First-principles data

formula  symmetry  system  theory  remark  result
amorphous 1:4:1 indium-gallium-zinc oxide  -  Ga atom (neighbours O at 1.81, 1.85, 1.86 and 1.92 Å; nearest metal Ga at 2.90 Å; 4.75 Å from the defect) at an O vacancy (charge +1; the missing O was bonded to 1 In, 2 Ga and 1 Zn; nearest metals In at 2.1 Å, Ga at 2.4 Å, Zn at 2.6 Å, Ga at 2.8 Å and Zn at 3.2 Å)  LAK on r2SCAN geometries  a learned potential made the glass; this form is never the stable one in HSE06  l = 0 component of the spin population in the atom's PAW augmentation sphere 0.005 electrons; p spin population ρp inside the atom's PAW sphere 0.004 electrons; d-projected spin population within the atomic PAW sphere 0.000 electrons
gaseous GaMePh  -  name: methyl(phenyl)gallium  PBE0-D3(BJ)//ωB97X-D3(BJ)  not checked against measurements  IE_v 6.94 eV; adiabatic ionisation energy 5.80 eV; E(neutral) − E(anion) with both at the neutral equilibrium geometry 0.71 eV; adiabatic electron affinity Eea 1.16 eV; anion VDE 1.53 eV
protonolysis reaction SnCl2(g) + HCOOH(g) → Sn(HCOO)Cl(g) + HCl(g)  -  -  ωB97M-V//ωB97X-D3(BJ)  this method missed its lab check on activation energies  298 K activation enthalpy for the singlet channel measured from the separated-reactant asymptote -0.4 kJ/mol
zinc blende SiGe  F-43m  V_Ge center, an ordered alloy, charge -2, spin 1, about D2d symmetry, nucleus: Ge with 4 Si at 2.41 to 2.51 Å, 2.51 Å from the atom with the most spin, mean of 4 alike  PBEsol on HSE06 geometries  a lower, rearranged state exists; the state is in doubt; the isotropic part lacks core polarization  isotropic hyperfine coupling A_iso of the ⁷³Ge nucleus -14.4 MHz; anisotropic ⁷³Ge hyperfine coupling constant b (A∥ = a + 2b) -1.24 MHz
CoSi (110) surface  P213  outer planes as cut: Si/CoSi/Co/Co at depths of 0.0/0.6/1.2/1.5 Å  optB88-vdW//rev-vdW-DF2  not checked against measurements  specific surface energy 1.95 J m-2
hydroxylated (-111) surface of monoclinic ZrO2, with 4.5 bridging OH groups per nm²  -  reaction MoCl5 → MoCl4* + Cl* at a full inhibitor layer of acetic acid (bound by AcOH + OH* → C2H3O2* + H2O; 4.5 per nm²), 1.33 nm² periodic slab model  rev-vdW-DF2//r2SCAN+rVV10  not checked against measurements; a higher saddle may lie on the way; an unconfirmed saddle; other bonds change too  apparent activation energy relative to the separated reactants 0.44 eV; reaction barrier from the adsorbed state 1.05 eV; change in transition-state energy on inhibition, inhibited minus uninhibited, most favourable site on each surface 2.92 eV
Ge  Fd-3m  substitutional Ga on the Ge site at the (111) intrinsic stacking fault, q = -1, with respect to the same defect in the bulk  r2SCAN (VASP)  not checked against measurements  E_seg (hexagonal stacking, 0.4 Å from the fault midplane) 0.022 eV; E_seg (hexagonal stacking, 2.9 Å from the fault midplane) 0.007 eV; E_seg (cubic stacking, 3.7 Å from the fault midplane) 0.017 eV; E_seg (cubic stacking, 10.3 Å from the fault midplane) -0.001 eV
W  Im-3m  W-site Ru impurity at the screw dislocation (b = 1/2⟨111⟩), b = 1/2⟨111⟩, ξ ∥ ⟨111⟩, defect repeated periodically every 8.2 Å along the line  PBEsol  -  distance between Ru and its closest neighboring atom at the core 2.65 Å; Loewdin partial charge of the ruthenium atom at the dislocation core 0.15 e; separation between the most favourable binding site and the centre of the dislocation core 1.5 Å; excess Voronoi volume of its most stable site in the clean dislocation core 3.4 %
α-Bi2Te3  -  C_Te center, occupying the 6c position, with site-to-neighbor distances to 3 Bi and 2 Te averaging 3.36 Å  HSE06  spin-orbit coupling matters here, and is left out; may be too deep; this method missed its lab check  E(1-/2-) - E_VBM 0.34 eV; E_CBM - E(1-/2-) 0.50 eV
HfZrO4  P-1  Gd_Hf center, ordered phase of the alloy  r2SCAN with HSE06 band edges  a further charge may be stable; this method missed its lab check  only thermodynamically stable charge state -1 e
gaseous SiCl2(PH3)  -  name: dichloro(phosphine)silicon  binary-encounter-Bethe (BEB) theory on Hartree-Fock orbitals with an ωB97M-V threshold  not checked against measurements  total electron ionization cross section at 10 eV 0.381 Å²; total electron ionization cross section at 12 eV 0.990 Å²; total electron ionization cross section at 15 eV 2.83 Å²; total electron ionization cross section at 20 eV 6.34 Å²; total electron ionization cross section at 30 eV 10.9 Å²; total electron ionization cross section at 50 eV 14.1 Å²
[WOF3(H2O)2]⁰(aq)  -  distorted octahedral, S = 1/2  B3LYP-D4/C-PCM with no outer waters  -  maximum harmonic frequency ω_max 3819 cm⁻¹
clean copper (100) surface  -  ordered monolayer of the phosphonic acid C4H11O3P (R-PO(OH)2 → RPO3* + H2, R = butyl)  optB88-vdW on rev-vdW-DF2 geometries  not checked against measurements; a small difference, which magnifies errors  reaction energy ΔEr per molecule inserted into the monolayer (from 3.94 to 4.51 molecules/nm², negative if downhill) 0.6 eV; reaction energy ΔEr per molecule inserted into the monolayer (from 4.51 to 5.26 molecules/nm², negative if downhill) 3.0 eV
unimolecular decomposition of the isolated InCl3(NH3) cation to InCl3 + NH3⁺  -  -  ωB97M-V//ωB97X-D3(BJ)  not checked against measurements  ΔE_diss(0 K) 1.19 eV
a-Si3N4 surface bearing 4.3 NH2 groups and 4.3 NH groups per nm²  -  reaction N-H* + Hf(OtBu)4 → N-Hf(OtBu)3* + tBuOH (Hf(OtBu)4 = tetrakis(tert-butoxo)hafnium) at a full inhibitor layer of acetylacetone (enol) (bound by Hacac + NH2* → C5H7O2* + NH3; 3.4 per nm²), less one molecule per cell,, 1.16 nm² periodic slab model  rev-vdW-DF2//r2SCAN+rVV10  not checked against measurements; a higher saddle may lie on the way; crowded by its periodic images; its edge-sharing tetrahedra may be unusually reactive; one patch of a glass that a learned potential made; the slab has a lower form  reaction barrier from the adsorbed state 4.16 eV
RuAl  Pm-3m  P on Al's site  PBEsol  not checked against measurements  formation energy above that of the most favorable P site, at the Ru-rich extreme where the formation energy of a native defect falls to zero 0.00 eV; formation energy above that of the most favorable P site, at the Al-rich extreme where the formation energy of a native defect falls to zero 0.00 eV; ΔEf relative to the most stable P site (midpoint chemical potentials) 0.00 eV